harmonic transition-state theory on optB88-vdW//rev-vdW-DF2 predicts that dissociation of adsorbed cyclo[C(C)CHCHCHCH] into cyclo[C(C)CCHCHCH]* and H* on Rh(111) (remark: the same calculation in rev-vdW-DF2 missed its lab check on barriers) has a log10 of the rate constant of the forward reaction in s⁻¹ at 200 °C of 3.1, a log10 of the rate constant of the forward reaction in s⁻¹ at 300 °C of 5.0, a log10 of the rate constant of the forward reaction in s⁻¹ at 400 °C of 6.3 and a log10 k_b (s⁻¹ per site, unit coverages) at 300 °C of 8.5.

harmonic transition-state theory on rev-vdW-DF2 gives the surface reaction CoCl2(ads) + SiI3(ads) → CoCl(ads) + SiClI3(ads) on Si-terminated CoSi2(111) (remark: this method missed its lab check on barriers; further bonds break past the saddle) a log10(k_f/s⁻¹) at 200 °C, per site at unit coverages of 2.6, a log10(k_f/s⁻¹) at 300 °C, per site at unit coverages of 4.5, a log10(k_f/s⁻¹) at 400 °C, per site at unit coverages of 5.8 and a log10 k_b (s⁻¹ per site, unit coverages) at 300 °C of 13.1.

harmonic transition-state theory on RPBE//rev-vdW-DF2 gives splitting of chemisorbed Al(CH3)Cl2 into adsorbed Al(CH3)Cl and a chlorine adatom on Al-terminated θ-CuAl2(001) a log10 of the rate constant of the forward reaction in s⁻¹ at 200 °C of 10.1, a log10 of the rate constant of the forward reaction in s⁻¹ at 300 °C of 10.6, a log10 of the rate constant of the forward reaction in s⁻¹ at 400 °C of 11.0, a log10 k_b (s⁻¹ per site, unit coverages) at 300 °C of 10.4 and a common logarithm of the reaction probability per molecule striking the surface from the gas at 300 °C of 0.0.

harmonic transition-state theory on r2SCAN+rVV10//rev-vdW-DF2 predicts that the reaction CH2CH* → CH2C* + H* on Ni/Si-terminated NiSi(010) (axes b < a < c) (remark: the same calculation in rev-vdW-DF2 missed its lab check on barriers; the barrier may be too low, as DFT didn't follow the whole path) has a log10 of the rate constant of the forward reaction in s⁻¹ at 200 °C of 3.2, a log10 of the rate constant of the forward reaction in s⁻¹ at 300 °C of 5.0, a log10 of the rate constant of the forward reaction in s⁻¹ at 400 °C of 6.2 and a log10 k_b (s⁻¹ per site, unit coverages) at 300 °C of 3.2.